Computed values

Crystal & System & Functional & Remark & 0/-2 CTL referenced to the VBM of amorphous Al2O3 [eV] & Thermodynamic transition level (0/-2), energy below the conduction band minimum of amorphous Al2O3 [eV] & 0/-2 CTL referenced to the VBM of amorphous SiO2 [eV] & Thermodynamic transition level (0/-2), energy below the conduction band minimum of amorphous SiO2 [eV] \\
\hline
interstitial O near the interface of amorphous Al2O3 on amorphous SiO2 & 0.9 Å into the amorphous Al2O3 from interface 2, bonded to 4 Al at charge +2, bonded to 4 Al at charge -2 & HSE & one site in one model; the defect moves or rebonds away from this site; this method missed its lab check & 1.42 & 4.01 & 1.91 & 5.56 \\